* bare monoclinic HfO2(-111), surface O atom (bonded to 3 Hf; 1.0 Å below the surface's top heavy atom; one of 6 alike): r2SCAN+rVV10 shortest O–Hf bond 2.05 angstrom, length of the longest oxygen–hafnium bond 2.15 angstrom